Computed values

InNi₂BiO₆ in R3, No. 146 by r2SCAN+U and HSE06 => static dielectric constant κ 11.8
NaPrSe₂O₈ in P1̄, No. 2 by r2SCAN => static dielectric constant κ 8.4
Lu₂BaO₄ in Fd3̄m, No. 227 by r2SCAN => static dielectric constant κ 15.7
Fe₂CaSi₄O₁₂ in C2, No. 5 by r2SCAN+U and HSE06 => static dielectric constant κ 8.8